MgO:Be (rock salt, 2 Be_Mg in 16 f.u.), one quasi-random cell, (001) film clamped to the lattice of VN, space group P1, pseudocubic axes a ≤ b | PBEsol on r2SCAN+rVV10 geometries (remark: this method missed its lab check) | optical permittivity along a 3.15 | optical permittivity along b 3.17 | optical permittivity along c 3.19
RP Sr2HfO4, P42/ncm symmetry, relaxed to zero stress, a ≤ b along the ideal RP parent axes | DFT (PBEsol) (remark: the same calculation in PBEsol on the r2SCAN+rVV10 structure missed its lab check) | optical permittivity along a 4.09 | optical permittivity along b 4.09 | optical permittivity along c 4.07
perovskite modification of SrHfO3, film orientation (001), biaxial strain +1%, space group Pnma (No. 62), pseudocubic frame with a ≤ b | DFT (PBEsol) (remark: the same calculation in PBEsol on the r2SCAN+rVV10 structure missed its lab check) | optical permittivity along a 4.46 | optical permittivity along b 4.46 | optical permittivity along c 4.41
Pb-doped anatase TiO2 with 1 Pb on the Ti sublattice and 2 H at interstitial sites per 8 f.u., most stable configuration found, fully relaxed cell, P2 symmetry, ideal anatase axes with a ≤ b | PBEsol on r2SCAN+rVV10 geometries (remark: this method missed its lab check) | optical permittivity along a 6.23 | optical permittivity along b 6.23 | optical permittivity along c 5.92
rutile-structured TiO2, P42/mnm phase, (001) film at 25% of the coherency strain on RhO2, ideal rutile frame with a ≤ b | DFT-LDA (remark: the same calculation in PBEsol on the r2SCAN+rVV10 structure missed its lab check) | optical permittivity along a 7.51 | optical permittivity along b 7.51 | optical permittivity along c 8.82
TiO2 (anatase) with mixed substitutional and interstitial Mg doping (1 in place of Ti and 1 interstitial per 16 f.u.), zero-stress geometry, most favorable configuration found, SG Pmm2, directions from the ideal anatase cell, a ≤ b | DFT-LDA (remark: the same calculation in PBEsol on the r2SCAN+rVV10 structure missed its lab check) | optical permittivity along a 6.54 | optical permittivity along b 6.38 | optical permittivity along c 5.93
Zn/Ta-substituted SrTiO3 in the perovskite structure (1 Ti-site Zn and 2 Ti-site Ta per 8 f.u.), lowest-energy config. found, stress = 0, SG P1, pseudocubic a ≤ b ≤ c | DFT (PBEsol) (remark: the same calculation in PBEsol on the r2SCAN+rVV10 structure missed its lab check) | optical permittivity along a 5.59 | optical permittivity along b 5.59 | optical permittivity along c 5.45
perovskite modification of SrSnO3, (001) epitaxial film at a biaxial misfit strain of -1%, P21/m phase, pseudocubic axes chosen so that a ≤ b | DFT (PBEsol) (remark: the same calculation in PBEsol on the r2SCAN+rVV10 structure missed its lab check) | optical permittivity along a 4.43 | optical permittivity along b 4.42 | optical permittivity along c 4.48
zirconium-alloyed rutile TiO2 containing 1 Zr in place of Ti per 8 formula units, (101) epi layer, fully strained to SnO2, sp. gr. P1, a, b, c directions of the ideal rutile cell | PBEsol on r2SCAN+rVV10 geometries (remark: this method missed its lab check; for one orientation of the dopants) | optical permittivity along a 6.28 | optical permittivity along b 6.26 | optical permittivity along c 7.93
rutile-structured TiO2, (101) film at +2% biaxial strain, space group P1, the ideal rutile cell's axes | DFT (PBEsol) (remark: the same calculation in PBEsol on the r2SCAN+rVV10 structure missed its lab check) | optical permittivity along a 6.79 | optical permittivity along b 6.84 | optical permittivity along c 8.59
superlattice of alternating (111) layers of perovskite SrTiO3 and BaTiO3, alternating 1 and 3 cation layers, zero stress, space group R3m, pseudocubic axes with a ≤ b ≤ c | DFT-LDA (remark: the same calculation in PBEsol on the r2SCAN+rVV10 structure missed its lab check) | optical permittivity along a 6.37 | optical permittivity along b 6.33 | optical permittivity along c 6.33
(001)-oriented anatase TiO2/HfO2 superlattice, 1 and 1 cation planes in turn, stress-free, space group C2, the ideal anatase cell's axes a ≤ b | PBEsol on r2SCAN+rVV10 geometries (remark: this method missed its lab check) | optical permittivity along a 5.29 | optical permittivity along b 5.29 | optical permittivity along c 4.89
a (001) superlattice of rutile TiO2 and SiO2, 3 and 3 cation planes in turn, stress-free, space group Amm2, the ideal rutile cell's axes a ≤ b | PBEsol on r2SCAN+rVV10 geometries (remark: this method missed its lab check) | optical permittivity along a 5.41 | optical permittivity along b 5.41 | optical permittivity along c 5.90
rutile TiO2 with 2 Al for Ti and 1 O vacancy in 16 formula units, lowest arrangement found, (100) film at 0% biaxial strain, space group Fmm2, the ideal rutile cell's axes | DFT-LDA (remark: the same calculation in PBEsol on the r2SCAN+rVV10 structure missed its lab check; functionals give different space groups) | optical permittivity along a 6.27 | optical permittivity along b 6.27 | optical permittivity along c 7.71
layered perovskite Sr3Ti2O7 (Ruddlesden-Popper) with 1 La in place of Sr and 1 Al in place of Ti for every 2 formula units, lowest arrangement found, stress-free, space group Pm, the ideal Ruddlesden-Popper cell's axes a ≤ b | DFT-LDA (remark: the same calculation in PBEsol on the r2SCAN+rVV10 structure missed its lab check; its symmetry isn't settled) | optical permittivity along a 5.19 | optical permittivity along b 5.19 | optical permittivity along c 5.09
MgO:Be (rock salt, 2 Be_Mg in 16 f.u.), one quasi-random cell, (001) film clamped to the lattice of TiN, space group P1, pseudocubic axes a ≤ b | DFT (PBEsol) (remark: the same calculation in PBEsol on the r2SCAN+rVV10 structure missed its lab check) | optical permittivity along a 3.20 | optical permittivity along b 3.22 | optical permittivity along c 3.19
MgO:Be (rock salt, 2 Be_Mg in 16 f.u.), (111) epilayer with +2% biaxial strain, single SQS realization, P1 symmetry, pseudocubic lattice constants a ≤ b ≤ c | DFT (PBEsol) (remark: the same calculation in PBEsol on the r2SCAN+rVV10 structure missed its lab check) | optical permittivity along a 3.22 | optical permittivity along b 3.22 | optical permittivity along c 3.24
rutile TiO2 with 1 Zn for Ti and 2 Ta for Ti in 8 formula units, lowest arrangement found, stress-free, space group Immm, the ideal rutile cell's axes a ≤ b | DFT-LDA (remark: the same calculation in PBEsol on the r2SCAN+rVV10 structure missed its lab check) | optical permittivity along a 6.72 | optical permittivity along b 6.72 | optical permittivity along c 7.45
perovskite SrZrO3, (110) film at 0% biaxial strain, space group P-1, pseudocubic axes a ≤ b | PBEsol on r2SCAN+rVV10 geometries (remark: this method missed its lab check) | optical permittivity along a 4.65 | optical permittivity along b 4.68 | optical permittivity along c 4.68
RP Ca2ZrO4, Pbca, epitaxial (001) film, biaxial strain -2%, axes a ≤ b referred to the ideal Ruddlesden-Popper cell | PBEsol on r2SCAN+rVV10 geometries (remark: this method missed its lab check) | optical permittivity along a 4.22 | optical permittivity along b 4.22 | optical permittivity along c 4.13
rutile-type TiO2 with 1 Al and 1 Ta substituted on the Ti sublattice per 8-formula-unit cell, lowest-energy ordering identified, epitaxial (110) film strained biaxially by +2%, P1, parent rutile axes with a ≤ b | DFT-LDA (remark: the same calculation in PBEsol on the r2SCAN+rVV10 structure missed its lab check; for one orientation of the dopants) | optical permittivity along a 6.51 | optical permittivity along b 6.51 | optical permittivity along c 7.54
rutile TiO2 with 2 In for Ti and 2 interstitial H in 8 formula units, lowest arrangement found, stress-free, space group Ima2, the ideal rutile cell's axes a ≤ b | PBEsol on r2SCAN+rVV10 geometries (remark: this method missed its lab check) | optical permittivity along a 5.91 | optical permittivity along b 5.91 | optical permittivity along c 6.44
N/F-substituted SrTiO3 in the perovskite structure (1 O-site N and 1 O-site F per 4 f.u.), lowest-energy configuration found, zero stress, space group Pm, pseudocubic axes with a ≤ b ≤ c | DFT-LDA (remark: the same calculation in PBEsol on the r2SCAN+rVV10 structure missed its lab check; functionals give different space groups) | optical permittivity along a 6.10 | optical permittivity along b 6.13 | optical permittivity along c 6.21
rutile TiO2–SnO2 with (100) superlattice ordering, 2 cation layers alternating with 2, unstressed Pc phase, parent rutile axes | DFT-LDA (remark: the same calculation in PBEsol on the r2SCAN+rVV10 structure missed its lab check) | optical permittivity along a 5.31 | optical permittivity along b 5.55 | optical permittivity along c 6.17